Calculated properties

O-vacancy defect near the interface of an amorphous HfO₂ film on amorphous SiO₂, 3.1 Å into the amorphous SiO2 from interface 1, at a site bonded to 2 Si / DFT (r2SCAN) (remark: one site in one model; shallow levels aren't counted) / stable charge with the Fermi level at the VBM of amorphous HfO2: 2 e / stable charge with the Fermi level at the CBM of amorphous HfO2: -1 e
O-vacancy defect near the interface of an amorphous HfO₂ film on amorphous Al₂O₃, 0.3 Å into the amorphous Al2O3 from interface 2, at a site bonded to 1 Al + 2 Hf / HISS (remark: one site in one model; shallow levels aren't counted; the defect moves or rebonds away from this site; a lower structure may be missing) / stable charge with the Fermi level at the VBM of amorphous HfO2: 2 e / stable charge with the Fermi level at the CBM of amorphous HfO2: 0.00 e